Simulation summary

When a neutral Pt-on-P antisite (4-fold site) in Ca2ScPt7P3 (I-4m2) (26-atom cell, from the pure elements) is calculated with HSE06 hybrid DFT (remark: doubtful: it includes the strain energy of another functional's geometry), the E<sub>form</sub> is 3.09 eV. We ran r2SCAN meta-GGA on a neutral F vacancy in Cs2MnF2Cl4 (I4/mmm) (36-atom cell) and found that its total spin magnetic moment of the cell is 13 μ_B and its highest spin moment of any atom is 3.470 μ_B. When a neutral Fr vacancy defect in francium mercury fluoride (Fr<sub>2</sub>HgF<sub>6</sub>) (Fm-3m, No. 225) (pure-element reservoirs, 36-atom supercell) is calculated with r²SCAN+SOC, the E<sub>form</sub> is 6.38 eV. When a (10-11) slab of Fe-Sn compound FeSn (t ≈ 8 Å, outermost Sn atoms replaced with Ge) is calculated with HSE06 hybrid DFT (remark: doubtful), the vacuum work function is 4.50 eV. We ran MACE-MPA-0 (machine-learned potential) on the Ti-Cu compound Ti<sub>5</sub>Cu<sub>3</sub> (Im-3m, No. 229) and found that its ν<sub>H</sub> is 0.337, its longitudinal acoustic velocity (polycrystalline average) is 5.280 km s⁻¹, its transverse sound velocity v<sub>t</sub> of the polycrystalline aggregate is 2.621 km s⁻¹ and its Debye temperature derived from elastic moduli is 356.4 K. When the (001) surface of calcium zirconium phosphide (CaZrP) (P4/nmm, No. 129) (7.7-Å-thick slab) is calculated with mBEEF, the density of states within about 0.2 eV of the Fermi energy is 0.249 states/eV per atom. We ran r2SCAN meta-GGA on the (110) surface of TiMnFeAl (F-43m) (6.2 Å film) (remark: doubtful) and found that its calculated E<sub>g</sub> is 0.00 eV. We ran DFT-LDA on an Al-on-As substitution in a sheet of tin arsenide (SnAs) (1/18 substitution) and found that its calculated maximum gap around the Fermi energy is 0.901 eV and its calculated HOMO-LUMO energy gap ΔE<sub>HL</sub> is 0.901 eV. When a neutral O interstitial defect in Ti-In compound Ti<sub>2</sub>In (P6<sub>3</sub>/mmc, No. 194) (supercell size: 36 atoms) is calculated with r2SCAN meta-GGA (remark: doubtful: the cell, or its vacuum, may be too small for this result), the largest atomic shift in the host crystal is 1.446 Å. When a (001)-oriented KNO<sub>2</sub> surface (P2<sub>1</sub>/c, No. 14) (13.4-Å-thick slab) is calculated with HSE12s, the calculated E<sub>g</sub> (direct) is 5.002 eV. When the (010) surface of Hf-Ga compound HfGa<sub>2</sub> (Cmmm, No. 65) (12.7-Å-thick slab) is calculated with r2SCAN meta-GGA, the density of states within about 0.2 eV of the Fermi energy is 0.303 states/eV per atom. When the (110) surface of Sc-Zn-Al compound Sc<sub>3</sub>ZnAl<sub>2</sub> (P4/mmm, No. 123) (9.3-Å-thick slab) is calculated with N12 (remark: doubtful: it includes the strain energy of another functional's geometry), the surface energy per unit area is 1.55 J/m^2. We ran HSE06 hybrid DFT on neutral antisite Al on the Ga sublattice (site 3 of 5) in gallium aluminum antimonide (Ga<sub>7</sub>AlSb<sub>8</sub>) (Pmm2, No. 25) (pure-element reservoirs, 32-atom supercell) (remark: doubtful: it includes the strain energy of another functional's geometry) and found that its E<sub>form</sub> is -0.05 eV. We ran r2SCAN meta-GGA on an As-on-Si substitution in scandium silicide (Sc<sub>3</sub>Si<sub>2</sub>) (P4/mbm, No. 127) (1/12 substitution) and found that its density of states within about 0.4 eV of the Fermi energy is 0.793 states/eV per atom. When the (110) surface of Sr2SnS3 (C2/c) (10.8 Å film) is calculated with HISS, the calculated E<sub>g</sub> (direct) is 2.932 eV. When the (11-20) surface of Ba-Rh-Zn compound BaRh<sub>2</sub>Zn (R3m, No. 160) (6.6-Å-thick slab) is calculated with GGA-PBEsol, the vacuum work function is 3.25 eV. When the (001) surface of barium hafnium oxide (Ba<sub>2</sub>HfO<sub>4</sub>) (I4/mmm, No. 139) (20.0-Å-thick slab) is calculated with DFT-LDA (remark: doubtful: it includes the strain energy of another functional's geometry), the surface energy per unit area is 0.79 J/m^2. When the Co-Pd compound Co<sub>5</sub>Pd (P4/mmm, No. 123) is calculated with SevenNet-l3i5 (machine-learned potential), the average volume per atom is 11.9 Å^3/atom. We ran GGA-PBEsol on Ta substituting for W (site 2 of 2) in NbW2MoS8 (Pmm2) (1 in 4) (remark: doubtful: it includes the strain energy of another functional's geometry) and found that its energy of substitution is -0.69 eV. When As substituting for Te (site 4 of 5) in Pb5Cd2Se2Te5 (Cm) (1 in 15) is calculated with r2SCAN meta-GGA (remark: doubtful: the cells may differ in a second way, such as a distortion that only some of them made, so their differences needn't come from the stated change), the unit cell dimension a is 7.903 Å, the unit-cell parameter b is 4.363 Å and the relative change in volume per atom is 0.892 %. We ran DFT-LDA on a sheet of RhNi3Se8 (P-3m1) (1 layer) and found that its density of states within about 0.2 eV of the Fermi energy is 0.418 states/eV per atom. When a 2D slab of Hf<sub>3</sub>ZrSeTe<sub>7</sub> (Cm, No. 8) (1-layer) is calculated with r²SCAN+rVV10, the density of states within about 0.2 eV of the Fermi energy is 0.143 states/eV per atom. We ran r2SCAN meta-GGA on an In-on-Cd substitution in LiCdBO<sub>3</sub> (P-6, No. 174) (1/6 substitution) (remark: doubtful) and found that its total spin magnetic moment of the cell is 0.185 μ_B and its highest spin moment of any atom is 0.022 μ_B. When a neutral Se vacancy defect (6-fold site) in strontium calcium manganese selenide (SrCaMnSe<sub>3</sub>) (Cmcm, No. 63) (pure-element reservoirs, 36-atom supercell) is calculated with r2SCAN meta-GGA (remark: not the ground state), the E<sub>form</sub> is 4.46 eV. We ran HSE06 hybrid DFT on the (010) surface of PdNiAu2Sn6 (P21/c) (9.6 Å film) and found that its density of states within about 0.2 eV of the Fermi energy is 0.382 states/eV per atom. When the (110) surface of SrMgLaIn (F-43m) (8.4 Å film) is calculated with r2SCAN meta-GGA, the density of states within about 0.2 eV of the Fermi energy is 0.784 states/eV per atom. When a C-on-N substitution (site 1 of 8) in scandium indium aluminum nitride (Sc<sub>2</sub>InAlN<sub>4</sub>) (Pmm2, No. 25) (dopant: C, 12.5%) is calculated with r2SCAN meta-GGA, the unit cell dimension a is 3.142 Å, the unit-cell parameter b is 4.506 Å, the c is 12.66 Å, the doped-site bond distance d<sub>avg</sub>, averaged over the 6 nearest neighbours is 2.245 Å and the relative change in volume per atom is 1.338 %. When Br substituting for S (site 4 of 4) in Ta2WMoS8 (Imm2) (1 in 16) is calculated with vdW-DF2, the density of states within about 0.4 eV of the Fermi energy is 0.501 states/eV per atom. When the Ba-Mg compound Ba<sub>3</sub>Mg<sub>2</sub> (P4/mmm, No. 123) is calculated with HSE06 hybrid DFT (remark: doubtful: it includes the strain energy of another functional's geometry), the ΔH<sub>f</sub> is -0.05 eV per atom. When a neutral Te vacancy defect in a sheet of TeAsCl (supercell size: 36 atoms) is calculated with HSE06 hybrid DFT (remark: doubtful), the conduction band minimum below the vacuum level is 4.77 eV. We ran vdW-DF-cx on the (001) surface of niobium oxide (NbO<sub>2</sub>) (P2<sub>1</sub>/c, No. 14) (7.6-Å-thick slab) and found that its vacuum work function is 4.78 eV. When HfTaSe (P4/nmm) is calculated with rVV10, the ΔH<sub>f</sub> is -0.69 eV per atom.